Ti2ZrTaSi4 (Pmmm, orthorhombic); r2SCAN+rVV10; density of states within about 0.2 eV of the Fermi energy 0.514 states/eV per atom
MoTiN2 (P6_3/mmc, hexagonal), +1% biaxial strain in the (0001) plane; r2SCAN; density of states within about 0.2 eV of the Fermi energy 0.597 states/eV per atom
SnCuBaO4 (I4mm, tetragonal); PBEsol (remark: doubtful); density of states within about 0.2 eV of the Fermi energy 0.152 states/eV per atom
AuPtMnCo2Al5 (Pm, monoclinic); LDA; density of states within about 0.2 eV of the Fermi energy 0.473 states/eV per atom; spin polarisation near the Fermi level -22.25 %; maximum local spin moment 1.511 Bohr magnetons
NiO, 2D sheet, -2% biaxial strain in its plane; PBE (remark: doubtful); density of states within about 0.2 eV of the Fermi energy 0.766 states/eV per atom; strain energy 20.78 meV/atom
LaLi6Sc (R-3m); PBE; density of states within about 0.2 eV of the Fermi energy 1.268 states/eV per atom; single-crystal elastic constant C11 26.60 GPa; single-crystal elastic constant C12 20.93 GPa; single-crystal elastic constant C13 15.58 GPa; single-crystal elastic constant C33 27.27 GPa; single-crystal elastic constant C44 0.31 GPa
HfVS2Se2 (P-3m1, trigonal); WC; density of states within about 0.2 eV of the Fermi energy 0.383 states/eV per atom; spin polarisation near the Fermi level 68.67 %; maximum local spin moment 1.304 Bohr magnetons
GaNaSSe (P3m1, trigonal); PBE+D3; density of states within about 0.2 eV of the Fermi energy 0.586 states/eV per atom
AlScIn2O6 (P4/mmm, tetragonal), on the lattice of La2ScAlO6; PBE; density of states within about 0.2 eV of the Fermi energy 0.390 states/eV per atom
rutile RuO2, -1% uniaxial strain along [001]; PBE; density of states within about 0.2 eV of the Fermi energy 0.567 states/eV per atom
TcOsO6 (P4/mmm, tetragonal), +0.5% uniaxial strain along [001]; PBE; density of states within about 0.2 eV of the Fermi energy 0.296 states/eV per atom
MoTiCa2O6 (I4/m, tetragonal); PBE; density of states within about 0.2 eV of the Fermi energy 0.387 states/eV per atom; spin polarisation near the Fermi level 12.58 %